crystal	space group	system	method	remark	result	expt.
cubic diamond (carbon)	-	-	LDA	without LO-TO splitting	highest optical phonon frequency at Γ 1323 1/cm	highest zone-centre phonon = 1332 cm⁻¹ (diamond, single crystal, T2g, Raman)
orthorhombic GaCaSi	Imma, no. 74	-	r2SCAN	-	average DOS within approximately ±0.2 eV of the Fermi level 0.319 states/eV per atom; Drude plasma energy ħω_p averaged over directions 5.793 eV; ρ0λ averaged over transport directions 14.04 10⁻¹⁶ Ω m²	-
monoclinic GaIn₂Cd₃P₃Se₃	Cm, no. 8	at 1 GPa	PBEsol+D3	-	computed Eg 0.52 eV	-
TaIr2In	I4/mmm	-	PET-OMAD-S (machine-learned potential)	-	cell volume per atom 16.0 Å³/atom	-
BaCaZn2Si2	P-3m1	-	AM05	-	average DOS within approximately ±0.2 eV of the Fermi level 0.224 states/eV per atom	-
tetragonal AgLiYBa	I4/mmm, no. 139	-	r2SCAN	-	average DOS within approximately ±0.4 eV of the Fermi level 0.920 states/eV per atom; highest zone-center phonon frequency of the computed cell 300.0 1/cm; mixing enthalpy with respect to P4/mmm BaYAg₂ and P4/mmm BaYLi₂ -17.80 meV/atom	-
cubic LaRa₂PO₆	Fm3̄m, no. 225	-	SOGGA	-	computed smallest direct gap 4.444 eV	-
PbCdSe2	R3m	-	rev-vdW-DF2	doubtful	effective mass of electrons 0.21 mₑ	-